At the r²SCAN+rVV10 level, a neutral V_Mn center in HMnCl3 [#2] (simulation box of 30 atoms) (remark: not the ground state) shows a total magnetization of the cell of 23 μB and a largest local magnetic moment (spin contribution) of 4.474 μB.